Calculated properties

crystal	space group	system	theory	remark	result
reaction SiIOCH(CH2N(CH3)2)(CH3)* ⟶ dmap* + SiI* on a NiSi(010) slab terminated by Ni and Si (cell axes ordered b < a < c)	-	dmap: 1-dimethylamino-2-propoxide	RPBE//rev-vdW-DF2	not checked against measurements	reaction energy relative to isolated adsorbed species, without coadsorbate interactions -0.54 eV
corundum (aluminum(III) oxide)	-	Ga–Mg complex (Ga_Al–Mg_Al), charge +1, spin 1, about C1 symmetry, nucleus: O with 3 Al at 1.86 to 2.04 Å, 6.17 Å from the atom with the most spin	HSE06	-	atomic p spin population ρp (PAW sphere) 0.551 electrons
a-Ga-Zn-O (cation ratio Ga:Zn = 1:2)	-	H atom (neighbours Ga at 1.65 Å (which has 3 O), Zn at 1.94 Å (3 O); nearest O at 2.70 and 2.75 Å) at an O vacancy holding one H (charge 0; as H on metal; the missing O was bonded to 1 Ga and 3 Zn; nearest metals Zn at 1.7 Å, Zn at 2.0 Å, Zn at 2.1 Å, Ga at 2.2 Å and Zn at 3.3 Å)	HSE06 on r2SCAN geometries	a learned potential made the glass; this form is never the stable one in HSE06	s-projected atomic spin population (PAW sphere) 0.021 electrons
gaseous Zn(NMe2)	-	name: (dimethylamido)zinc	G0W0@ωB97X-D3(BJ)//ωB97X-D3(BJ)	not checked against measurements	ionisation energy of occupied level 1, counted from the highest, degenerate levels grouped 7.7 eV; ionisation energy of occupied level 2, counted from the highest, degenerate levels grouped 7.8 eV; ionisation energy of occupied level 3, counted from the highest, degenerate levels grouped 8.0 eV; ionisation energy of occupied level 4, counted from the highest, degenerate levels grouped 11.1 eV; ionisation energy of occupied level 5, counted from the highest, degenerate levels grouped 11.6 eV; ionisation energy of occupied level 6, counted from the highest, degenerate levels grouped 12.8 eV
a-Ga-Zn-O (cation ratio Ga:Zn = 5:1)	-	Zn atom (bonded to 5 O; 3.67 Å from the defect) at interstitial H (charge +1; as a hydroxyl; nearest metals Ga at 2.4 Å, Ga at 2.5 Å, Ga at 2.7 Å, Ga at 3.1 Å and Ga at 3.4 Å)	HSE06 on r2SCAN geometries	such values missed their lab check; a learned potential made the glass; includes a lasting rearrangement of the glass	⁶⁷Zn quadrupole coupling C_Q (eQV_zz/h) 34.8 MHz
beta-gallium sesquioxide	-	O–O complex (O_i–O_i), charge 0, at a 3-fold site of O, C1 but nearly Cs symmetry, local vibrational mode: the highest of 2, mainly a stretch of O-O	r2SCAN	-	mode kinetic energy fraction on O at 1.47 Å from the defect's O 0.53; fraction of the mode's kinetic energy on one of the two O atoms of the defect 0.42
a-In-Ga-O (cation ratio In:Ga = 1:2)	-	H atom (neighbours Ga at 1.56 Å (which has 3 O), Ga at 2.06 Å (4 O); nearest O at 2.38 and 2.54 Å) at an O vacancy with one H 3.7 Å away (charge 0; as H on metal; the missing O was bonded to 3 Ga; the metals nearest to the vacant site are Ga at 1.8 Å, Ga at 1.9 Å, In at 2.7 Å, Ga at 2.9 Å and Ga at 3.8 Å)	LAK on r2SCAN geometries	a learned potential made the glass; this form is never the stable one in HSE06	s-projected atomic spin population (PAW sphere) 0.002 electrons
zircon-type ZrSiO4	-	Al–H complex (Al_Si–H_i), charge -1, spin 1/2, about C1 symmetry, nucleus: Al with 4 O at 1.71 to 1.78 Å, part of the defect, 3.86 Å from the atom with the most spin	DD-PBE0 on HSE06 geometries	this charge is never the stable one	e²qQ/h of ²⁷Al -11.9 MHz; Voronoi spin population of the atom 0.001 electrons
SiO2(101) (α-cristobalite, single SiOH: 4.9 nm⁻²)	-	surface O atom (bonded to H and Si, and to Cr of the adsorbate; donating an H bond to O; 0.3 Å below the adsorbate-free surface's top heavy atom) beside the adsorbed product of the step Cr(CO)6 → Cr(CO)5* + CO, θ = 0.61 nm⁻²	HSE06 ΔSCF on r2SCAN+rVV10 geometries	its lab check passed, but had no case like this; the product may have lower forms	O 1s binding energy (referenced to the vacuum level of the adsorbate-free surface, calibrated to one measured line) 538.81 eV; O 1s binding energy shift relative to the substrate peak 0.86 eV
interstitial oxygen in amorphous indium zinc oxide (In:Zn = 1:1)	-	at a site where it rests at charge 0 as a peroxide ion, with O bonded to Zn at 1.99 Å, Zn at 2.16 Å, In at 2.21 Å, and O bonded to Zn at 2.12 Å, Zn at 2.19 Å, In at 2.30 Å	DD-PBE0	a learned potential made the glass; not checked against measurements, and a related check on crystals missed; one site in one model; includes a lasting rearrangement of the glass	E_CBM - E(0/2−) 0.96 eV
polar orthorhombic Hf0.5Zr0.5O2 (space group 29) with cation-site Mg at 3.12% and compensating O vacancies on 1.56% of the O sublattice	-	+1% biaxially strained (001) film, disorder represented by a single Zr16Hf15MgO63 SQS, concerted polarization flip via Pbcm as the oxygens pass between cations from one side of their plane to the other	PBEsol	not checked against measurements	ferroelectric switching barrier 149.2 meV per formula unit; energy offset of the reversed-polarization state from the starting state, without dopant migration 0.5 meV per formula unit; half the switched polarization along c 67.0 μC cm⁻²
H_i in low-density a-InGaZnO4 (ρ = 4.75 g/cm³)	-	S2 (168-atom structural model)	r2SCAN + transition-state theory	a learned potential made the glass; the activation energy is too high, to judge by measurements	log₁₀(D / cm² s⁻¹) in charge state +1 at 100 °C -21.4
Pt migration along the hcp Ru (10-12)[1-210] symmetric tilt GB	-	-	RPBE	the same calculation in r2SCAN missed its lab check	Ea along [1-210], with any defect formation energy included 3.61 eV; Ea along [10-1-1], with any defect formation energy included 3.87 eV; activation energy difference relative to bulk diffusion, along the easiest direction -1.07 eV; segregation-corrected activation energy difference, Qgb + E_seg − Q_bulk (easiest direction) -1.24 eV
ordered inverse spinel dizinc stannate	P4_122	Pd-on-Sn substitution	DD-RSH-CAM	-	E_ZPL (electron capture, initial charge +1) 3.31 eV; structural relaxation energy after a defect of charge +1 captures an electron 1.23 eV; ⟨ħω⟩ (e⁻ capture, initial q = +1) 46 meV; Huang–Rhys factor S (lower bound, electron capture, q = +1) 26.9; classical electron capture barrier for charge state +1 0.88 eV; emission peak energy for radiative electron capture in charge state +1 2.08 eV
wurtzite zinc monoxide	P6_3mc	Pd-on-Zn substitution, charge +1, spin 3/2, about C3v symmetry, nucleus: Zn with 4 O at 1.96 to 2.01 Å, 3.29 Å from the atom with the most spin, mean of 3 alike	PBEsol on HSE06 geometries	the isotropic part lacks core polarization	a_iso(⁶⁷Zn) -1.09 MHz; b(⁶⁷Zn) (hyperfine convention A∥ = a + 2b) -0.37 MHz
bare hexagonal La2O3(0001)	-	reaction La(CH3COO)* + CH3COOH(g) → La(CH3COO)2* + H* (on O) at a top La atom (originally bonded to 6 O), 1.20 nm² cell	ωB97M-V//r2SCAN+rVV10	not checked against measurements	ligand-uptake reaction energy -2.30 eV
rhenium	P6_3/mmc	suspended 0.45 nm diameter [2-1-10]-oriented nanowire, 3 atoms per unit cell	RPBE on rescaled r2SCAN geometries	this method missed its lab check on elements' work functions	WF 4.41 eV
the gas-phase protolysis WHCl5 + H2 → WH2Cl4 + HCl	-	-	PW6B95-D3(BJ)//ωB97X-D3(BJ)	the same calculation in ωB97M-V missed its lab check on activation energies; a lower saddle may exist	ΔH‡ (298 K, singlet path, vs. separated reactants) 89.8 kJ mol⁻¹
Mn replacing Si at the Σ5 (310) symmetric tilt boundary about [001] in fluorite-structured NiSi2	-	one segregated atom for every 0.92 nm² of boundary	r2SCAN	not checked against measurements	solute binding energy at the most stable site relative to a substitutional site in bulk NiSi2, negative if bound 0.03 eV
polar orthorhombic HfO2 (space group 29) with cation-site Sc at 6.25% and compensating O vacancies on 1.56% of the O sublattice	-	+3% biaxially strained (111) film, disorder represented by a single Hf30Sc2O63 SQS, concerted polarization flip along the tetragonal pathway	LDA	the same calculation in r2SCAN+rVV10 missed its lab check; the tetragonal structure is distorted; real films switch at far lower fields	intrinsic coercive field from the maximum slope of the switching path, forward 16.4 MV/cm; intrinsic switching field from the maximum slope of the energy path, backward 18.0 MV/cm
cobalt metal	P6_3/mmc	S bound to a monovacancy, ferromagnetic, S coordinated by 12 Co, including the vacancy formation energy, referenced to H2S with H2 released	RPBE	not checked against measurements	solution energy E_sol excluding zero-point energy 1.11 eV; ZPE-corrected solution energy 1.00 eV
SiO2/Si(001)	-	Si atom (bonded to 1 Br at 2.22 Å and 3 Si at 2.32 to 2.40 Å; bonded to the added Br; 0.9 Å into the Si from the interface) at a Si dangling bond (backed by three Si, a model of the Pb1 centre) with added Br (charge 0; at the interface) in a stack	HSE06 ΔSCF	atoms' shifts narrowly missed their lab check; one small model of the interface; the frozen core made Si's shifts 12% too large in test molecules	silicon 2p core-electron binding energy relative to its average inside the Si with the defect absent 0.81 eV
bare InP(110)	-	surface In atom (bonded to 3 P, and to O of the adsorbate; 0.2 Å below the adsorbate-free surface's top heavy atom) beside the adsorbed product of the step H2O → OH* + H* (H2O dissociates at a bond to H), coverage 0.68 per nm²	r2SCAN ΔSCF on r2SCAN+rVV10 geometries	its lab check passed, but had no case like this; the product may have lower forms	In 3d5/2 binding energy shift relative to the substrate peak -0.34 eV; In 3d5/2 XPS shift due to initial-state effects, measured from the substrate's own peak -0.72 eV; final-state term of ΔEB(In 3d5/2) relative to the substrate peak 0.38 eV
wurtzite AlN	P63mc	Be on Al's site next to O on N's site, charge 0, Cs symmetry, local vibrational mode: the only one, in a phonon gap	r2SCAN	-	mode kinetic energy fraction on the defect O 0.43; modal KE fraction (Al neighbour, 1.86 Å from defect O) 0.08; fractional contribution to the mode's kinetic energy from the larger contributor of 2 aluminum atoms 1.85 Å from the defect's oxygen 0.06; kinetic energy distribution (KED) fraction for one nitrogen atom in the vicinity of the defect 0.06; fractional contribution to the mode's kinetic energy from the smaller contributor of 2 aluminum atoms 1.85 Å from the defect's oxygen 0.04; tilt of the defect O atom's oscillation direction away from the c-axis 22 °
luzonite Ga3AlAs4	P-43m	C on Al's site, an ordered alloy	r2SCAN	-	no. of unpaired e⁻ (charge +1) 0.0; no. of unpaired e⁻ (charge 0) 1; no. of unpaired e⁻ (charge -1) 0.0; C local moment for q = 0 (PAW sphere) 0.14 Bohr magnetons
diamond cubic elemental silicon	-	substitutional Au impurity adjacent to vanadium in an interstitial position, charge +1, spin 1/2, about C2v symmetry, nucleus: Au with 4 Si at 2.40 to 2.46 Å and 1 V at 2.75 Å, part of the defect, 2.75 Å from the atom with the most spin	HSE06	the ground state is unsure; may be spin-contaminated	Voronoi spin population of the atom -0.285 electrons; s-projected spin magnetization within the atom's PAW sphere 0.003 electrons; atomic p spin population ρp (PAW sphere) -0.144 electrons; d-orbital spin population in the atom's PAW sphere -0.049 electrons
protonolysis reaction TiBr3Cl(g) + HCl(g) → TiBr2Cl2(g) + HBr(g)	-	-	transition-state theory with Eckart tunneling on ωB97M-V//ωB97X-D3(BJ)	this method missed its lab check on rates	log10 of the per-collision reaction probability at 100 °C in the high-pressure limit -12.1; log10 of the per-collision reaction probability at 200 °C in the high-pressure limit -10.2; log10 of the per-collision reaction probability at 300 °C in the high-pressure limit -9.0; log10 of the per-collision reaction probability at 400 °C in the high-pressure limit -8.1
4H-SiC	P63mc	Y on Si's site, on the quasi-cubic site of Si, net spin 0 μB at charge +1 and 1 μB at charge 0	HISS	the spin is unsure; may be a broken-symmetry spin state	total mass-weighted distortion ΔQ (+1/0) 1.57 amu^½ Å; largest atom displacement on changing charge state, +1/0 0.15 Å
twin boundary in TaN (WC-type, twin plane (43-71))	-	-	LAK + Landauer transport	the same calculation in r2SCAN missed its lab check on pure metals' clean boundaries; a lower structure may exist; sensitive to the cell, as the crystal has few channels	resistance-area product 201 fΩ m²; average probability of electron reflection 85.2 %; areal Landauer conductance 0.004248 ×10¹⁵ S/m²
otherwise clean GaP(001) with the 2×4 mixed-dimer reconstruction	-	reaction AsH3(g) + Cl* → AsH2* + HCl(g) (exchange with a surface group; the molecule's H atom bonds to the surface group's Cl atom, and the rest of the molecule stays on the surface) at a surface Ga atom, next to one H-capped P atom, supercell area 2.36 nm²	RPBE//r2SCAN+rVV10	not checked against measurements; includes a rearrangement of the surface; that state lies past the path's highest saddle	E_ads before reaction (negative = bound) -0.21 eV
gaseous SnMeF	-	name: fluoro(methyl)tin	binary-encounter-Bethe (BEB) theory on G0W0 levels//ωB97X-D3(BJ)	this method missed its lab check	σ_max (total electron-impact ionization) 8.43 Å²
rutile tin(IV) oxide	P4_2/mnm	Mo-on-Sn substitution, charge 0, spin 1, about C2h symmetry, nucleus: Sn with 6 O at 2.06 to 2.08 Å, 3.2 Å from the atom with the most spin, mean of 2 alike	HSE06	the isotropic part lacks core polarization	smallest-magnitude ¹¹⁹Sn A-tensor principal component -375 MHz; intermediate-magnitude principal component of the tin-119 hyperfine interaction -375 MHz; A(¹¹⁹Sn) principal value (largest in magnitude) -389 MHz